Formula & Space group & Case & Method & Calculated lowest direct band-gap energy E_dir [eV] & experimental value \\
\hline
GaVC2 & No. 8 & - & HSEsol & 1.218 & - \\
MoSTe & P63mc & - & GW (G0W0 from PBE) & 1.720 & - \\
CsGeI2Br & No. 123 & - & B3PW91 & 1.510 & - \\
cuprite-type Ag2O & - & - & r²SCAN+D3(BJ) & 0.263 & band gap 1.4 eV \\
orthorhombic La2Ti2O7 & No. 36 & (001) plane strained biaxially by -1.5% & rev-vdW-DF2 & 3.102 & unstrained La2Ti2O7 (monoclinic perovskite, P21): band gap 3.8 eV \\
Lu2Ge2O5 & No. 164 & at a pressure of 2 GPa & PBE & 0.932 & - \\
ordered Sn0.5Ge0.5Se & - & free-standing 2D crystal, uniaxial strain of +2% parallel to the shortest primitive vector & rev-vdW-DF2 & 1.162 & - \\
In2ScGa2AlN6 & No. 8 & - & PBEsol & 1.450 & - \\
ordered In0.5Ga0.5AlS3 & No. 8 & - & HSE06@PBE & 2.345 & - \\
ordered AlP0.25As0.75 & No. 215 & uniaxial strain ε = +1% along [001] & GW (G0W0 from PBE) & 1.851 & - \\
Bi2InSbSe6 & - & free-standing 2D crystal & PBE0@PBE & 2.229 & - \\
ScInNb2O8 & No. 3 & +1.5% shear, axes [001] and [010] & PBE & 3.339 & - \\